Simulation summary

We ran WC on Cu8Li5Zn in C2/m (remark: doubtful: it includes the strain energy of another functional's geometry) and found that its energy relative to the composition-weighted average of Cu4Zn3 and Cu4Li3 in their Immm forms is -17.47 meV/atom.